Computed values

PET-OMat-S (machine-learned potential) predicts that the (010) surface of La6CuSe5 (space group C2/m) (6.4 Å film) has an E_surf of 0.80 J m⁻². HSE12 gives the (100) surface of SrRhCoAs2 (space group I-4m2) (7.8 Å film) (remark: doubtful: it includes the strain energy of another functional's geometry) an E_surf of 0.90 J m⁻². r2SCAN+D3(BJ)-ATM predicts that a tetragonal Mo1 Nb5 Ti2(100) slab (space group I4/mmm) (6.8 Å film) has a calculated E_gap of 0.00 eV. r²SCAN gives a neutral Te-on-Hg antisite (site 2 of 5) in CdHg5STe5 (space group Cm) (36-atom cell, from the pure elements) a formation energy E_f of 1.59 eV. HSE predicts that an Ag-for-Zn substitution (Ag_Zn) (next to 1 W, 5 Zn and 8 Zr) in tetragonal W1 Zn3 Zr4 (space group P4/mmm) (1 in 12) has an electronic density of states near the Fermi level (within about 0.4 eV) of 0.571 states/eV per atom. PET-OMat-S (machine-learned potential) predicts that a Pt-for-Ge substitution (Pt_Ge) in α-PbO2-type germanium dioxide (1 in 16) has a substitution energy of 3.51 eV. rigid-ion Morse (force field) gives the (110) face of orthorhombic strontium stannate (SrSnO3) (space group Cmcm) (9.2 Å film) an E_surf of 1.53 J m⁻². BEEF-vdW predicts that monoclinic ordered In0.125Ga0.125Al0.75Sb (space group Cm) has a formation energy of -0.13 eV per atom. r2SCAN+D3(BJ) predicts that monoclinic ordered GaTe0.625Se0.25S0.125 (space group Pm) has a harmonic mean of the directional hole effective masses of 0.313 mₑ and a formation energy referenced to the Pm phases of Ga8Te5Se3 and Ga8Te5S3 of 1.687 meV per atom. r²SCAN gives Cl substituting for As in SC16 GaAs (space group Pa-3) (1 in 16) a substitution energy of 0.39 eV. GGA-PBEsol predicts that Mn2Fe3Al3 (space group Immm) has a softest optical mode frequency at q = 0 (negative if unstable) of 129.4 cm^-1. HSE gives hexagonal Cd3 S1 Se2 (space group P63mc) a calculated E_gap of 1.62 eV. GGA-PBEsol gives monoclinic Pd4 Ti1 V1 (space group C2/m) (remark: doubtful: it relaxed to a cell whose proportions differ from the given one's by over 8%) an atomic volume of 14.3 Å^3/atom. MS1 gives a monoclinic Se3 Sn1(100) slab (space group P21/m) (16.8 Å film) a conduction band minimum below the vacuum level of 4.43 eV. HSE12 predicts that a neutral Ge vacancy (V_Ge) in orthorhombic Ca2 Ge1 Pt2 (space group Fdd2) (30-atom cell) has an electronic density of states near the Fermi level (within about 0.4 eV) of 0.262 states/eV per atom. HSE gives tetragonal Ge4 La2 Rh1 Ru3 (space group P-4m2) an electronic density of states near the Fermi level (within about 0.4 eV) of 0.333 states/eV per atom. HISS gives a Sb-for-Ge substitution (Sb_Ge) in tetragonal B2 Ge1 Ir5 Mg2 (space group P4/mbm) (1 in 4) an electronic density of states near the Fermi level (within about 0.4 eV) of 0.098 states/eV per atom. PET-OMat-S (machine-learned potential) predicts that an orthorhombic C1 Na1 Np1 O5(100) slab (space group Pmn21) (4.9 Å film) has an E_surf of 0.67 J m⁻². GGA-PBEsol gives a NaCl-type yttrium antimonide(001) slab (9.2 Å film) an electronic density of states near the Fermi level (within about 0.2 eV) of 0.138 states/eV per atom. GFN1-xTB (tight binding) predicts that triclinic ordered InAs0.6P0.2Sb0.2 (space group P1) has a Voigt–Reuss–Hill shear modulus of 14.00 GPa, a VRH Young's modulus of 38.59 GPa, an ω_max(Γ) of the simulation cell of 326.4 cm^-1, a formation energy referenced to the I-4 phases of In5As4Sb and In5P4Sb of -10.00 meV per atom, a ν (Hill average) of 0.379 and an empirical Vickers hardness estimate of 2.113 GPa. HSE predicts that a cubic Al1 Ni1 Rh2(110) slab (space group Fm-3m) (8.3 Å film) (remark: doubtful: it includes the strain energy of another functional's geometry) has an E_surf of 1.84 J m⁻². r2SCAN+rVV10 gives tetragonal Ag1 Au4 Ni1 (space group P4/mmm) a formation energy of 0.01 eV per atom. HSE gives a trigonal ordered Mg0.5Hg0.25Zn0.25Te(11-20) slab (space group P3m1) (6.7 Å film) a calculated E_gap of 2.63 eV. SevenNet-0 (machine-learned potential) gives orthorhombic Au2 Ba2 Sn1 (space group Immm) a formation energy of -0.78 eV per atom. HSE predicts that neutral interstitial N (N_i) in hexagonal ordered Ta0.6Nb0.4N (space group P-6m2) (40-atom cell, from the pure elements) (remark: doubtful: it includes the strain energy of another functional's geometry) has a formation energy E_f of 4.64 eV. HSE predicts that Sr4CaAl9 (space group R-3m) has an incompressibility of 45 GPa. HSE gives a thin film exposing the (110) face of Cu2 Hf3 Rh1 (about 9 Å thick ({110} on the underlying cubic axes), with Au for the outermost Cu) an E_vac − E_F of 4.15 eV. r2SCAN+SOC gives Nb substituting for Mo (14-fold site) in Mo3Cr (space group P4/mmm) (1 in 24) a substitution energy of -0.31 eV. mBEEF predicts that a monoclinic Ag2 Ge1 Te3(010) slab (space group Cc) (20.0 Å film) (remark: doubtful: it includes the strain energy of another functional's geometry) has an E_surf of 0.28 J m⁻². r²SCAN gives a neutral Al-on-Zr antisite (15-fold site) in Zr3AlS (space group Cmcm) (30-atom cell, from the pure elements) a formation energy E_f of 1.89 eV. GGA-PBEsol gives a neutral Mo vacancy (V_Mo) (site 3 of 5) in tetragonal Al1 Mo14 W1 (space group P4/mmm) (32-atom cell) an electronic density of states near the Fermi level (within about 0.4 eV) of 0.715 states/eV per atom. BEEF-vdW predicts that a tetragonal Al1 Nb3 Ru4(110) slab (space group P4/mmm) (10.8 Å film) has an E_vac − E_F of 4.51 eV.